DFT results

We ran rigid-ion Morse (force field) on ordered Mg₀.₅Zn₀.₅O [#156] (-2.4% uniaxial strain along [11-20]) and found that its E_strained − E_unstrained is 2.084 meV/atom and its longitudinal stress in uniaxial tension (+) or compression (−) is -2.396 GPa.